According to rigid-ion Morse (force field), a (001)-oriented surface of Li$_{2}$O (lithium oxide) (space group P4$_{2}$/mnm, no. 136) (d$_{slab}$ = 9.2 Å) has a surface energy of 1.03 J/m². According to DFT-HSE06, the point defect $\mathrm{P_{As}}$ in YZrAs (space group P4/nmm, no. 129) (on 1 of 8 sublattice sites) has a density of states within about 0.4 eV of the Fermi level of 0.610 states/eV per atom. At the DFT-PBEsol level, the point defect $\mathrm{S_{Sb}}^{×}$ in La$_{3}$Sb$_{2}$S (space group P$\bar{3}$m1, no. 164) (calculated in a cell of 24 atoms) shows a density of states within about 0.4 eV of the Fermi level of 0.383 states/eV per atom. At the DFT-HSE06 level, a (11$\bar{2}$0)-oriented surface of Cd$_{3}$HgS$_{2}$Se$_{2}$ (space group R3m, no. 160) (d$_{slab}$ = 6.3 Å) shows a calculated smallest direct gap of 2.214 eV. According to DFT-PBEsol, BaYZn$_{2}$Ge$_{2}$ (space group P$\bar{3}$m1, no. 164) has a density of states within about 0.2 eV of the Fermi level of 0.610 states/eV per atom, a shear modulus (Hill average) of 41.39 GPa, a Young's modulus (Hill average) of 101.8 GPa, an elastic constant C11 of 137.9 GPa, an elastic constant C12 of 36.19 GPa and an elastic constant C13 of 37.15 GPa. According to r2SCAN+SOC, V$_{2}$Ru$_{2}$Ga (space group Cmcm, no. 63) has a formation energy of -0.41 eV per atom. At the DFT-r2SCAN level, the point defect $\mathrm{V_{Ta}}^{×}$ (next to 4 Ru and 4 Ta) in Ta$_{3}$Ru (space group Fm$\bar{3}$m, no. 225) (Ru-rich limit, 32-atom supercell) shows a formation energy of 3.68 eV. At the DFT-PBEsol level, the point defect $\mathrm{Sn_{Ta}}$ in TaSi$_{2}$ (tantalum disilicide) (space group P3$_{2}$12, no. 153) (on 1 of 9 sublattice sites) shows a density of states within about 0.4 eV of the Fermi level of 0.321 states/eV per atom. According to DFT-HSE06, a (010)-oriented surface of NaO$_{2}$Br (space group P2$_{1}$/c, no. 14) (d$_{slab}$ = 5.7 Å) has an electron affinity of 1.65 eV. At the DFT-HSE06 level, a neutral Al-on-Ni antisite in Ni2Al9 (space group P21/c) (44-atom cell) shows a density of states within about 0.4 eV of the Fermi level of 0.287 states/eV per atom. At the DFT (LDA) level, NiSi$_{2}$ (nickel disilicide) (space group I4/mmm, no. 139) (ε$_{biaxial}$ = -0.75%, strain plane (001)) shows a density of states within about 0.4 eV of the Fermi level of 0.288 states/eV per atom. According to rVV10, the point defect $\mathrm{V_{Se}}^{×}$ (site 7 of 7) in Hf$_{3}$Ta$_{2}$S$_{3}$Se$_{7}$ (space group P3m1, no. 156) (45-atom cell, chemical potentials of the pure elements) has a formation energy of 3.36 eV. According to DFT-HSE06, a (11$\bar{2}$0)-oriented surface of Cs$_{2}$LiIrBr$_{6}$ (space group P$\bar{3}$m1, no. 164) (d$_{slab}$ = 7.4 Å) has an ionization energy of 6.10 eV. According to DFT-r2SCAN, a (100)-oriented surface of Sn$_{5}$As$_{4}$P (space group I4/mmm, no. 139) (d$_{slab}$ = 6.0 Å) (remark: doubtful: the cell's symmetry or starting geometry may have kept it from a lower structure) has a work function of 4.76 eV. At the DFT-PBEsol level, the point defect $\mathrm{O_{i}}^{×}$ in ZnZr (space group Pm$\bar{3}$m, no. 221) (calculated in a cell of 32 atoms) shows a density of states within about 0.4 eV of the Fermi level of 0.493 states/eV per atom. At the DFT-r2SCAN level, GaAlSb2 (space group Pca21) shows a lattice constant a of 7.538 Å, a lattice constant b of 7.539 Å and a lattice constant c of 7.532 Å. According to DFT-PBEsol, a slab cut parallel to the (110) plane of Hf$_{3}$RuZn$_{2}$ (ca. 9 Å thick) has a work function of 4.31 eV. According to PET-MAD-S 1.6 (machine-learned potential), Nb$_{3}$C (space group Pmmn, no. 59) has a volume of 15.4 Å³ per atom. According to rMS-RPBEl, the point defect $\mathrm{Sr_{Ti}}$ in hexagonal titanium diboride (on 1 of 8 sublattice sites) (remark: doubtful: it includes the strain energy of another functional's geometry) has a substitution energy of 7.09 eV. According to WC, the (110) surface of Au2AgZn (space group P4/mmm) (8.3 Å film) has a work function of 4.61 eV. At the DFT-HSE06 level, a (10$\bar{1}$0)-oriented surface of MnNi$_{5}$ (space group P$\bar{6}$2m, no. 189) (d$_{slab}$ = 3.7 Å) shows a work function of 4.22 eV. According to PET-OMat-S (machine-learned potential), the point defect $\mathrm{V_{La}}^{×}$ in LaCoSb$_{2}$ (space group P4/nmm, no. 129) (32-atom cell, chemical potentials of the pure elements) has a formation energy of 3.80 eV. At the optB86b-vdW level, YB$_{2}$C$_{2}$ (space group I4/mcm, no. 140) shows a density of states within about 0.2 eV of the Fermi level of 0.171 states/eV per atom. According to DFT (LDA), a (010)-oriented surface of TiMnSb (space group Pnma, no. 62) (d$_{slab}$ = 7.6 Å) (remark: doubtful) has a density of states within about 0.2 eV of the Fermi level of 0.731 states/eV per atom, a spin polarisation near the Fermi level of -53.33 % and a largest spin moment on one atom of 3.845 μB.